Within HSE06 on r²SCAN geometries, an O atom (bonded to 3 Ga; 3.36 Å from the defect) at an O vacancy (charge +2; the missing O was bonded to 3 Ga; nearest metals Ga at 1.8 Å, Ga at 1.9 Å, Ga at 2.6 Å, Ga at 3.2 Å and Ga at 3.3 Å) in amorphous gallium zinc oxide with an atomic Ga:Zn ratio of 5:1 (remark: such values missed their lab check; a learned potential made the glass; includes a lasting rearrangement of the glass) is found to have a quadrupole coupling C_Q of ¹⁷O of 5.44 MHz.